formula & symmetry & method & volume [Å³ per atom] \\
\hline
Fe$_2$W$_2$MoO$_{12}$ (iron tungsten molybdenum oxide) & Pbcn & r2SCAN+U & 16.7 \\